amorphous InZnO_x (In/Zn = 5/1), O atom (neighbours Zn at 1.98 Å (which has 4 O), In at 2.11 Å (5 O), In at 2.22 Å (6 O), In at 2.26 Å (4 O); 2.67 Å from the defect) at an O vacancy holding one H (charge +1; as H on metal; the missing O was bonded to 4 In; nearest metals In at 2.0 Å, In at 2.4 Å, In at 2.4 Å, In at 2.9 Å and In at 3.4 Å); LAK on r²SCAN geometries (remark: such values missed their lab check; a learned potential made the glass); electric quadrupole coupling constant C_Q of the O-17 nucleus: -2.39 MHz; ηQ: 0.30
amorphous InZnO_x (In/Zn = 2/1), O atom (bonded to 3 In; 3.04 Å from the defect) at an O vacancy holding one H (charge -1; as H on metal; the missing O was bonded to 3 In and 1 Zn; nearest metals In at 1.8 Å, In at 2.3 Å, Zn at 2.7 Å, In at 3.7 Å and In at 3.8 Å); LAK on r²SCAN geometries (remark: such values missed their lab check; a learned potential made the glass; it may ionize in a larger cell; metals trap two of the electrons, and in HSE06 such forms are almost never as stable as charge +1); electric quadrupole coupling constant C_Q of the O-17 nucleus: 3.96 MHz
2H-MoSe2 (P63/mmc) with Sb on 1% of the Se sites (3.2×10²⁰ cm⁻³), bulk layered crystal, periodic array of neutral dopants, at the undoped r2SCAN+rVV10 lattice, no spin-orbit coupling; LAK on r²SCAN+rVV10 geometries (remark: not checked against measurements); height of the valence-band maximum (VBM) above the Fermi energy: 0.160 eV; CBM position above EF: 1.190 eV
Cu(Me-amd)(g) + Cl(g) → Cu(CH3NC(CH3)NCH2)(g) + HCl(g), Me-amd: N,N'-dimethylacetamidinate; ωB97X-D3(BJ); d(C-H) for the reacting bond of reactant 1: 1.10 angstrom; Mayer bond index for the C-H bond that reacts in the first reactant: 0.97; Hirshfeld partial charge on the Cu atom of the first reactant: 0.38 e; Hirshfeld charge of the reaction-site C atom in the first reactant: -0.08 e
alpha-quartz silica, interstitial hydrogen neighboring a fluorine substitutional on oxygen, net spin moment: 1 μB for charge -1, 0 μB for charge -2; HISS (remark: it has rearranged away from the named sites; one charge is never the lowest (negative U); the pair isn't bound at some charges; one vibration describes it poorly; such barriers missed their lab check, and real ones can be far lower); electron capture barrier Eb (classical, CCD, initial charge state q = -1): 0.02 eV; Marcus barrier for electron capture in charge state -1: 0.00 eV
hydroxylated rutile SnO2(110), with 4.7 terminal OH and 4.7 bridging OH per nm², ordered monolayer of the aminosilane C14H16F17NSi (O-H* + R-SiMe2(NMe2) → O-SiMe2R* + HNMe2, R = 1H,1H,2H,2H-perfluorodecyl), grafting density 3.11 molecules/nm², 2 per simulation cell; rev-vdW-DF2 (remark: this kind of calculation missed its lab check; sensitive to the slab's thickness; such tilts were far too large); avg. tail tilt vs. surface normal: 28.5 deg
SrZrO3 in the perovskite structure with 1 Na and 1 F substituting for Sr and O, respectively, per 8 f.u., most stable configuration found, fully relaxed, Pm symmetry, pseudocubic a ≤ b ≤ c, clamped single-domain values at 0 K; DFT (LDA) (remark: the same calculation in r2SCAN+rVV10 missed its lab check; the cell is polar, so this may be a frozen ferroelectric's response); minimum principal static relative permittivity: 28.3; second-largest principal static dielectric constant: 30.9; max. principal static k-value: 34.4
Si(111), with one OH on each top Si atom, ordered monolayer of the silanetriol C10H7F17O3Si (O-H* + R-Si(OH)3 → O-Si(OH)2R* + H2O, R = 1H,1H,2H,2H-perfluorodecyl), 2.61 molecules per nm², 1 per cell; optB88-vdW on rev-vdW-DF2 geometries (remark: this kind of calculation missed its lab check; such changes were mostly too negative; the silanes aren't cross-linked); work function shift ΔΦ on coating (vacuum-level step, excluding band bending): 0.38 eV
extra hydrogen atom in an interstitial position near the boundary between Al2O3 (amorphous) and WSe2 (monolayer), 0.4 Å into the monolayer WSe2 from interface 2, bonded to 1 O at charge +1, bonded to 1 Al at charge -1, Fermi level at the VBM of monolayer WSe2, against H2 molecules; HSE06+D3(BJ) (remark: one site in one model; its depth differs with its charge; not checked against measurements); formation energy of the defect with charge q = -1: 2.36 eV
PtCl2(CO)2 adsorbed on Si-terminated PtSi(011) (axes b < a < c) precovered with 3.8 N(CH3)2 per nm², 1.58 nm² cell; rev-vdW-DF2 (remark: an adsorbed state may be short-lived; it may split as it lands); shortest interfacial C–Si bond, adsorbate C to surface Si: 1.99 angstrom; shortest interfacial Cl–Si bond, adsorbate Cl to surface Si: 2.27 angstrom; longest Pt-C bond length in the adsorbate: 2.03 angstrom; longest C-O bond length in the adsorbate: 1.21 angstrom; longest Pt-Cl bond length in the adsorbate: 2.43 angstrom
a Ga vacancy near the interface of SiO2 on GaN(1-100), 0.6 Å into the GaN from interface 2, at a site bonded to 3 N + 1 O; HISS (remark: one site in one model; a metastable level in HSE06; a nearby site is lower; a lower state of another sort isn't counted; not converged with the cell's size; the same calculation in HSE06 missed its lab check); ε(-2/-3) − E_VBM, GaN: 3.22 eV
wurtzite gallium nitride (P6_3mc, No. 186), germanium substitutional on gallium neighboring a cadmium substitutional on gallium, charge +1, spin 1/2, about C1 symmetry, nucleus: Ge with 4 N at 1.83 to 1.89 Å, part of the defect, 3.92 Å from the atom with the most spin; hybrid DFT (HSE06) (remark: the isotropic part lacks core polarization); isotropic component of the germanium-73 hyperfine tensor: 0.84 MHz; uniaxial part (A∥ − A_iso)/2 of the Ge-73 hyperfine tensor: -0.03 MHz